When a Zn atom (bonded to 6 O at 2.02 to 2.33 Å) in amorphous 1:3:2 indium-gallium-zinc oxide (pristine structure from quench run 2) is calculated with HSE06 on r2SCAN geometries (remark: such values missed their lab check; a learned potential made the glass), the ⁶⁷Zn quadrupole coupling constant (C_Q) is 11.2 MHz. We ran HSE06 on r2SCAN geometries on a Zn atom (bonded to 4 O at 1.94 to 2.14 Å) in amorphous oxide of Ga and Zn in the atomic ratio 1:2 (pristine structure from quench run 2) (remark: such values missed their lab check; a learned potential made the glass) and found that its ⁶⁷Zn quadrupole coupling constant (C_Q) is 26.1 MHz. We ran DFT (r2SCAN) on a Zn atom (bonded to 4 O; 3.97 Å from the defect) at interstitial H (charge +1; as a hydroxyl; nearest metals Zn at 2.3 Å, In at 2.4 Å, In at 2.5 Å, Zn at 2.6 Å and In at 3.0 Å) in amorphous 5:1:6 indium-gallium-zinc oxide (remark: such values missed their lab check; a learned potential made the glass) and found that its ⁶⁷Zn quadrupole coupling constant (C_Q) is 29.4 MHz and its electric field gradient asymmetry parameter is 0.27. When a Zn atom (neighbours O at 1.91, 1.98 and 2.01 Å; H at 1.74 Å; nearest metal Ga at 2.91 Å; 1.74 Å from the defect) at an O vacancy holding two H (charge +2; as one H on metal and a hydroxyl; the missing O was bonded to 2 In, 1 Ga and 1 Zn; nearest metals In at 2.0 Å, Zn at 2.1 Å, Ga at 2.3 Å, In at 2.8 Å and Zn at 3.2 Å) in non-crystalline InGaZnO$_{4}$ is calculated with LAK on r2SCAN geometries (remark: such values missed their lab check; a learned potential made the glass; the sign means little, as η is near 1), the ⁶⁷Zn quadrupole coupling constant (C_Q) is -17.5 MHz and the electric field gradient asymmetry parameter is 0.92. When a Zn atom (bonded to 4 O; 2.48 Å from the defect) at interstitial H (charge -1; as a hydroxyl; nearest metals Zn at 2.5 Å, Zn at 2.6 Å, Ga at 2.9 Å, In at 3.4 Å and Ga at 3.5 Å) in amorphous 1:1:2 indium-gallium-zinc oxide is calculated with HSE06 on r2SCAN geometries (remark: such values missed their lab check; a learned potential made the glass; metals trap two of the electrons, and in HSE06 such forms are almost never as stable as charge +1), the ⁶⁷Zn quadrupole coupling constant (C_Q) is 23.9 MHz. We ran LAK on r2SCAN geometries on a Zn atom (neighbours O at 1.92, 2.01, 2.05, 2.12 and 2.32 Å; nearest metal Zn at 3.03 Å; 2.64 Å from the defect) at interstitial H (charge +1; as a hydroxyl; nearest metals Zn at 2.3 Å, Zn at 2.6 Å, Zn at 2.7 Å, In at 2.8 Å and In at 2.8 Å) in amorphous 4:2:3 indium-gallium-zinc oxide (remark: such values missed their lab check; a learned potential made the glass) and found that its ⁶⁷Zn quadrupole coupling constant (C_Q) is 41.8 MHz and its electric field gradient asymmetry parameter is 0.46. When a Zn atom (bonded to 4 O; 3.69 Å from the defect) at an O vacancy (charge 0; the missing O was bonded to 1 Ga and 2 Zn; nearest metals Ga at 1.5 Å, Zn at 1.6 Å, Zn at 2.6 Å, Ga at 2.9 Å and Zn at 3.7 Å) in amorphous 1:3:6 indium-gallium-zinc oxide is calculated with HSE06 on r2SCAN geometries (remark: such values missed their lab check; a learned potential made the glass; includes a lasting rearrangement of the glass), the ⁶⁷Zn quadrupole coupling constant (C_Q) is 27.8 MHz. We ran LAK on r2SCAN geometries on a Zn atom (neighbours O at 1.89, 2.03 and 2.08 Å; H at 1.63 Å; nearest metal Ga at 2.99 Å; 1.63 Å from the defect) at an O vacancy holding two H (charge 0; as two H on metals; the missing O was bonded to 1 In, 1 Ga and 2 Zn; nearest metals Zn at 1.9 Å, Ga at 1.9 Å, Zn at 2.2 Å, In at 2.8 Å and Ga at 3.4 Å) in amorphous 3:1:2 indium-gallium-zinc oxide (remark: such values missed their lab check; a learned potential made the glass) and found that its ⁶⁷Zn quadrupole coupling constant (C_Q) is 27.0 MHz and its electric field gradient asymmetry parameter is 0.51. We ran HSE06 on r2SCAN geometries on a Zn atom (bonded to 4 O; 3.59 Å from the defect) at interstitial H (charge -1; as a hydroxyl; nearest metals Zn at 2.4 Å, Zn at 2.5 Å, In at 2.6 Å, Zn at 2.7 Å and In at 2.9 Å) in amorphous oxide of In and Zn in the atomic ratio 1:5 (remark: such values missed their lab check; a learned potential made the glass; it may ionize in a larger cell; metals trap two of the electrons, and in HSE06 such forms are almost never as stable as charge +1) and found that its ⁶⁷Zn quadrupole coupling constant (C_Q) is 19.5 MHz. When a Zn atom (bonded to 5 O at 1.95 to 2.21 Å) in amorphous 1:2:1 indium-gallium-zinc oxide (pristine structure from quench run 2) is calculated with DFT (r2SCAN) (remark: such values missed their lab check; a learned potential made the glass), the ⁶⁷Zn quadrupole coupling constant (C_Q) is -22.3 MHz and the electric field gradient asymmetry parameter is 0.75. We ran DFT (r2SCAN) on a Zn atom (with a share of the trapped electrons; neighbours O at 1.98, 1.98 and 2.29 Å; nearest metal Zn at 2.51 Å; 2.93 Å from the defect) at interstitial H (charge -1; as a hydroxyl; nearest metals Ga at 2.3 Å, Zn at 2.5 Å, Zn at 2.8 Å, Zn at 2.9 Å and Zn at 3.0 Å) in amorphous Ga-Zn oxide (Ga:Zn = 1:1) (remark: such values missed their lab check; a learned potential made the glass; metals trap two of the electrons, and in HSE06 such forms are almost never as stable as charge +1; includes a lasting rearrangement of the glass) and found that its ⁶⁷Zn quadrupole coupling constant (C_Q) is 23.9 MHz and its electric field gradient asymmetry parameter is 0.56. We ran DFT (r2SCAN) on a Zn atom (bonded to 4 O at 1.93 to 2.11 Å) in amorphous 2:2:1 indium-gallium-zinc oxide (pristine structure from quench run 6) (remark: such values missed their lab check; a learned potential made the glass) and found that its ⁶⁷Zn quadrupole coupling constant (C_Q) is 25.5 MHz and its electric field gradient asymmetry parameter is 0.68. We ran r2SCAN with semicore states on a Zn atom (bonded to 5 O at 1.96 to 2.22 Å) in amorphous 2:1:2 indium-gallium-zinc oxide (pristine structure from quench run 2) (remark: such values missed their lab check; a learned potential made the glass) and found that its ⁶⁷Zn quadrupole coupling constant (C_Q) is 15.0 MHz. We ran HSE06 on r2SCAN geometries on a Zn atom (bonded to 4 O; 3.19 Å from the defect) at interstitial H (charge -1; as a hydroxyl; nearest metals Zn at 2.3 Å, Zn at 2.4 Å, In at 2.7 Å, Zn at 2.7 Å and Zn at 2.8 Å) in amorphous oxide of In and Zn in the atomic ratio 1:3 (remark: such values missed their lab check; a learned potential made the glass; it may ionize in a larger cell; metals trap two of the electrons, and in HSE06 such forms are almost never as stable as charge +1) and found that its ⁶⁷Zn quadrupole coupling constant (C_Q) is -25.9 MHz. When a Zn atom (bonded to 4 O; 3.73 Å from the defect) at an O vacancy (charge 0; the missing O was bonded to 1 In, 1 Ga and 1 Zn; nearest metals Zn at 1.5 Å, Ga at 1.7 Å, In at 2.1 Å, Ga at 2.9 Å and Zn at 3.5 Å) in amorphous 2:1:1 indium-gallium-zinc oxide is calculated with LAK on r2SCAN geometries (remark: such values missed their lab check; a learned potential made the glass), the ⁶⁷Zn quadrupole coupling constant (C_Q) is 28.0 MHz. We ran HSE06 on r2SCAN geometries on a Zn atom (bonded to 5 O; 3.02 Å from the defect) at an O vacancy holding one H (charge +1; as H on metal; the missing O was bonded to 1 In and 2 Zn; nearest metals Zn at 2.0 Å, Zn at 2.2 Å, In at 2.5 Å, Zn at 3.0 Å and In at 3.1 Å) in amorphous 2:1:3 indium-gallium-zinc oxide (remark: such values missed their lab check; a learned potential made the glass) and found that its ⁶⁷Zn quadrupole coupling constant (C_Q) is -21.7 MHz.